First-principles data

HSE06 run on monoclinic Ca9Zr5Sn4N18 in C2/m, carriers: electrons finished: least vertical distance from the electrons' band to the next, near its edge, in HSE06, up to 5 eV = 0.04 eV, limited density-of-states mass of the electrons in HSE06 = 0.89 mₑ
HSE06 run on rhombohedral ordered MgSe0.75S0.25 in R3m finished: least vertical distance from the electrons' band to the next, near its edge, in HSE06, up to 5 eV = 0.69 eV, limited density-of-states mass of the electrons in HSE06 = 1.55 mₑ
HSE06 run on half-Heusler NbIrGe in F-43m finished: least vertical distance from the electrons' band to the next, near its edge, in HSE06, up to 5 eV = 1.12 eV
HSE06 run on tetragonal GaGe2P in I-42d, carriers: electrons finished: least vertical distance from the electrons' band to the next, near its edge, in HSE06, up to 5 eV = 0.01 eV
HSE06 run on orthorhombic YIn11N12 in Pmc21 finished: least vertical distance from the electrons' band to the next, near its edge, in HSE06, up to 5 eV = 0.91 eV
HSE06 run on trigonal RbNaNb2Se4 in P-3m1 finished: least vertical distance from the electrons' band to the next, near its edge, in HSE06, up to 5 eV = 0.03 eV, limited density-of-states mass of the electrons in HSE06 = 3.79 mₑ
HSE06 run on orthorhombic zinc tin nitride in Pmc21 finished: least vertical distance from the electrons' band to the next, near its edge, in HSE06, up to 5 eV = 2.53 eV
HSE06 run on tetragonal Zn3SiAs2Se2 in P-4m2 finished: least vertical distance from the electrons' band to the next, near its edge, in HSE06, up to 5 eV = 0.07 eV